First-principles data

zirconium tin sulfide (ZrSnS4) (Imma), P-for-S substitution (next to 1 Sn and 2 Zr), 1 out of 16; PET-OMat-S (machine-learned potential); substitutional energy 2.34 eV
Sc-Pd-Zn compound ScPdZn (Cmcm), (100) surface, thickness t = 4.3 Å; r²SCAN; WF 3.98 eV
zirconium vanadium nitride (Zr2VN3) (P-3m1), Sn-for-Zr substitution, 25% Sn substitution; LAK (remark: doubtful); N(E) within ~0.4 eV of EF 0.372 states/eV per atom
hafnium titanium carbide (Hf4Ti4C5) (C2/m); SevenNet-l3i5 (machine-learned potential); vt (polycrystal) 3.006 km/s; Debye temperature ΘD from the average sound velocity 414.3 K
yttrium niobium oxide (YNbO4) (P2_1), neutral vacant O site (next to 2 Nb, 3 O and 2 Y), 24 atoms per supercell, pure elements as reference; MACE-MPA-0+D3(BJ) (machine-learned potential); defect formation enthalpy ΔHf 5.24 eV
SiGe (P3m1), neutral vacant Si site (site 3 of 6), 36-site supercell, μ_Si at the Si-rich limit; SCAN (remark: doubtful: it includes the strain energy of another functional's geometry); defect formation enthalpy ΔHf 3.08 eV
Ba2Bi2O2Se3 (C2/m); GGA-PBEsol; lowest Γ-point phonon frequency excluding acoustic modes (imaginary reported as negative) 50.28 cm-1
wurtzite CdSe (P63mc), (10-10) surface, 7.6 Å film; WC; conduction band minimum below the vacuum level 4.42 eV [experiment: CdSe (hexagonal, P63mc): electron affinity = 4.95 eV]
CdHgSSe (11-20) (R3m), thickness t = 4.2 Å; PBE+D3; ionization potential 5.72 eV
BiSbSeTe2 (P2/m); r²SCAN; harmonic mean of the directional hole effective masses 0.131 m₀
VNb2CN2 (P-6m2), Bi-for-vanadium substitution, 1 out of 4; GGA-PBE (remark: doubtful: it includes the strain energy of another functional's geometry); substitutional energy 6.98 eV
In6Te2SSe3, two-dimensional crystal; revPBE (remark: doubtful); ionization potential 5.64 eV
TiPBr, neutral P-on-Ti antisite defect in a sheet, 36-atom supercell; HSE (remark: doubtful); conduction band minimum below the vacuum level 4.32 eV
Ti-Nb-Al compound TiNbAl6 (C2/m), Zn-for-Al substitution (next to 8 Al, 1 Nb and 3 Ti), 5.56% Zn substitution; GGA-PBEsol; N(E) within ~0.4 eV of EF 0.358 states/eV per atom
Pb3Bi5SbTe12, two-dimensional crystal; GGA-PBE; harmonic mean of the directional hole effective masses 0.849 m₀
Ag-Cu-Sn compound Ag2CuSn (P2_1/m), (010) surface, thickness t = 9.1 Å; GGA-PBEsol; average nearest-neighbor distance 2.718 Å; extent of the slab's atomic coordinates along the surface normal 7.106 Å; smallest interatomic separation 2.639 Å
Cd2Zn5STe6 (R3m), Ga-for-Zn substitution (site 2 of 5), 20% Ga substitution; GGA-PBE (remark: doubtful); M_tot per cell 0.112 μ_B; maximum spin magnetic moment on a single atom 0.032 μ_B
Ni-In compound Ni2In3 (P-3m1); PBE+D2; N(E) within ~0.2 eV of EF 0.357 states/eV per atom
BP (P3m1); rev-vdW-DF2; a 3.210 Å; lattice parameter c 7.142 Å
scandium oxide (Sc2O3) (R3m), (11-20) surface, thickness t = 6.8 Å; GGA-PBEsol; ionization potential 5.28 eV
lanthanum hafnium zirconium oxide (La4HfZr2O12) (R-3); GGA-PBEsol; mean atomic volume 13.5 Å^3/atom
Al2PAs (P3m1); HSE; computed energy band gap 2.42 eV
La-Pd-Cd compound La2Pd2Cd (P4/mbm), neutral Cd-on-Pd antisite defect, 30-atom supercell; GGA-PBEsol; N(E) within ~0.4 eV of EF 0.677 states/eV per atom
1T-SnSe2 (P-3m1), sheet, 1 layer; HSE06@PBE; computed energy band gap 1.38 eV [experiment: SnSe2 (P-3m1): band gap = 1.0 eV (n-type)]